Crystal	System	Functional	Remark	Result
interstitial O near the interface of amorphous Al2O3 on amorphous InGaZnO4	1.5 Å into the amorphous InGaZnO4 from interface 2, bonded to 1 Al + 1 O at charge 0, bonded to 1 Al + 2 In at charge -2	hybrid DFT (HSE06)	one site in one model; this method missed its lab check	17O isotropic hyperfine interaction at the main spin-bearing atom, charge state -1 -41.2 MHz
GaN (10-10) slab with every top Ga bonded to one OH and every top N to one H, plus 8.1 adsorbed HF per nm²	reaction HF(g) → HF(surface, split or whole), 0.99 nm^2 surface supercell	r2SCAN+rVV10	not checked against measurements; a rebuilt layer, which a real surface needn't reach	average ΔE of reaction over the coverage range from zero to the present coverage -1.18 eV; ΔEr averaged over the coverage interval starting at 6.1 nm⁻² and ending at this coverage -1.16 eV